| Formula | Space group | Case | Theory | Remark | Maximum saddle-point energy along the path, referenced to the guest atom on a substitutional site [eV] |
|---|---|---|---|---|---|
| zirconium (Zr) | P6$_{3}$/mmc, no. 194 | Cr interstitial migration | RPBE on r²SCAN geometries | the same calculation in r2SCAN missed its lab check | 1.23 |